Computed values

Formula	Space group	Case	Method	Remark	Phonon resistivity ρ<sub>ph</sub> perpendicular to c at room temperature [uOhm cm]	Phonon-induced electrical resistivity in the c direction at room temperature [uOhm cm]	Electron-phonon interaction constant lambda	Electron mean free path λ (300 K) [nm]
lanthanum scandium tin nitride (La<sub>2</sub>Sc<sub>2</sub>Sn<sub>2</sub>N)	I4/mmm, #139	-	PBEsol	doubtful	102.9	87.35	0.325	2.963
Ti-Zn-Sn compound Ti<sub>2</sub>ZnSn	I-4m2, #119	-	PBEsol	doubtful	62.88	41.62	0.262	5.570
Ca-Hf-Nb-Ir compound CaHfNbIr<sub>2</sub>	I-4m2, #119	using the CaTiNbIr<sub>2</sub> cell parameters	PBEsol	-	25.11	26.51	0.292	7.361
Ti-Ir-Cu compound TiIr<sub>2</sub>Cu	P4/mmm, #123	-	r²SCAN	-	23.00	43.78	0.415	4.337